Calculated properties

According to SCAN+rVV10, neutral V_Li in monoclinic NaLi₂LaBi₂ (C2/m, #12) (24-atom cell, from the pure elements) (remark: doubtful: it includes the strain energy of another functional's geometry) has a formation energy of 1.39 eV.

At the WC level, a (112̄0)-oriented surface of rhombohedral YGaSe₂ (R3̄m, #166) (10.1 Å film) shows an EA of 3.33 eV.

According to PBEsol, neutral V_As in orthorhombic ordered Ga₀.₂₅Al₀.₇₅P₀.₅As₀.₅ (Amm2, #38) (32-atom cell, from the pure elements) has a formation energy of 3.62 eV.

According to HSE06, cubic HfCoNiIn (F4̄3m, #216) has a mean density of states in a window of roughly ±0.4 eV centred on E_F of 0.144 states/eV per atom, a spin polarisation of the electronic states near the Fermi level of 80.69 % and a largest atomic spin magnetic moment of 1.786 Bohr magnetons.

At the HSE06 level, a (112̄0)-oriented surface of rhombohedral Hf₃RhS₆ (R3̄, #148) (9.1 Å film) (remark: doubtful: it includes the strain energy of another functional's geometry) shows a γ_surf of 0.56 J/m2.

At the OFR2 level, Ga_B in trigonal Ca₃Pd₉B₂Ge (P3̄m1, #164) (1 in 4) shows a mean density of states in a window of roughly ±0.4 eV centred on E_F of 0.326 states/eV per atom.

At the r2SCAN level, a (110)-oriented surface of cubic PtNiAl₂ (Fm3̄m, #225) (10.5 Å film) shows an average nearest-neighbour interatomic distance of 2.511 angstrom, a film thickness measured between the outermost atomic centers of 8.541 angstrom and a minimum interatomic distance of 2.435 angstrom.

According to PBEsol, neutral Al_Ru in tetragonal RuCuAl₄ (I4/mmm, #139) (24-atom cell) has a mean density of states in a window of roughly ±0.4 eV centred on E_F of 0.394 states/eV per atom.